Simulation summary

ωB97M-V/C-PCM//B3LYP-D4 predicts that the aqueous cleavage of the Si-C bond of Si(OH)3-CH2OH (a cluster model of a low-k film, as made or after a plasma) by acid hydrolysis with H3O⁺ (3 further explicit waters, etchant at 1 mol/L, dissociative path) (remark: this method missed its lab check; the change with temperature is unreliable; probably too high, as the hydronium must stay beside the bond) has a log10 of the Eyring rate per bond in s⁻¹ (80 °C, 1 mol/L of etchant) of -15.9 and a log10 of the Eyring rate per bond in s⁻¹ (160 °C, 1 mol/L of etchant) of -12.4.

DFT (r2SCAN) gives an O atom (bonded to 2 In and 1 Ga; 3.39 Å from the defect) at interstitial H (charge -1; as a hydroxyl; nearest metals In at 2.7 Å, In at 2.7 Å, In at 2.9 Å, In at 3.0 Å and Ga at 3.0 Å) in In-Ga-Zn oxide (amorphous, 3:1:1 metal atomic ratio) (remark: such values missed their lab check; a learned potential made the glass; metals trap two of the electrons, and in HSE06 such forms are almost never as stable as charge +1) a quadrupole coupling C_Q of ¹⁷O of 4.23 MHz and a field-gradient asymmetry η of 0.56.

rev-vdW-DF2//r2SCAN+rVV10 gives the reaction SiMe3(NMe2) → SiMe3* + NMe2* (dissociative adsorption) on bare α-quartz SiO2(0001), closed by siloxane bridges (surface cell area 1.44 nm²) (remark: not checked against measurements; may be largely strain) a reaction energy (from the separated reactants to the product) of 2.86 eV.

scalar-relativistic r2SCAN predicts that an isolated pair of neutral Ag and Ir atoms (lowest electronic state found) has an energy of the next electron configuration found above the lowest (1 Å apart) of 0.50 eV, an energy of the next electron configuration found above the lowest (1.1 Å apart) of 0.66 eV, an energy of the next electron configuration found above the lowest (1.2 Å apart) of 0.10 eV, an energy of the next electron configuration found above the lowest (1.3 Å apart) of 0.04 eV, an energy of the next electron configuration found above the lowest (1.4 Å apart) of 0.13 eV and an energy of the next electron configuration found above the lowest (1.5 Å apart) of 0.25 eV.

DFT (r2SCAN) predicts that gallium interstitial migration in hafnium silicate (No. 141) (path: the lowest for long-range travel along one line, charge +1) (remark: not checked against measurements) has a lowest principal value of the saddle's elastic dipole less the ground state's orientation average (positive if it expands the crystal) of -0.7 eV, a middle principal value of the saddle's elastic dipole less the ground state's orientation average (positive if it expands the crystal) of -0.1 eV and a highest principal value of the saddle's elastic dipole less the ground state's orientation average (positive if it expands the crystal) of 6.5 eV.

hybrid DFT (HSE06) gives a substitutional lithium dopant (LiC) in cubic diamond (carbon) a highest stable charge of 1 e and a lowest stable charge of -3 e.

r2SCAN with semicore states predicts that an O atom (bonded to 3 Ga at 1.81 to 2.09 Å) in In-Ga-Zn oxide (amorphous, 1:2:1 metal atomic ratio) (sample 2, generated by quenching, no defect introduced) (remark: such values missed their lab check; a learned potential made the glass; the sign means little, as η is near 1) has a quadrupole coupling C_Q of ¹⁷O of 4.75 MHz.

RPBE gives Cu_6 on clean RuAl(110) (adsorbed without reacting with the surface) (remark: the same calculation in r2SCAN+rVV10 missed its lab check) an energy of the heaped or upright form less the flat-lying form of 0.58 eV.

HSE06-D3(BJ) on r2SCAN+rVV10 geometries gives a bilayer of α-In2Se3 (fourfold side down) sliding from AbBcA BcCaB to AbBcA CaAbC stacking (stacking sequence read from the bottom up, capital letters denote anions) (remark: not checked against measurements; a layer's own planes slip at some shifts, so it may keep its form only by symmetry) a change in the electrostatic potential step (vacuum above minus below) of -10.8 mV and a switchable 2D polarization (half the magnitude of the change in the vertical dipole per area) of 0.048 pC/m.

HSE06-D3//r2SCAN+rVV10 predicts that N$_2$O/anatase-TiO$_2$(101), clean surface (undissociated, 0.86 molecules/nm²) has an adsorption energy (negative if bound) of -0.46 eV.

hybrid DFT (HSE06) gives substitutional rhodium on the zinc site (RhZn) in wurtzite zinc oxide (total magnetization (μB): 2 for q = +1, 3 for q = 0) a mass-weighted displacement ΔQ between the charge states (+1/0) of 6.69 amu^½ Å and a largest displacement of an atom between the charge states (+1/0) of 0.83 Å.

r2SCAN + one-dimensional multiphonon theory with HSE06 coupling predicts that substitutional zirconium on the lanthanum site (ZrLa) in A-type lanthanum oxide (total magnetization (μB): 1 for q = 0, 0 for q = -1) (remark: such values missed their lab check badly, and real capture can be far faster) has a direct multiphonon capture cross-section at 300 K (electron capture at charge 0) of 2.2e-15 cm².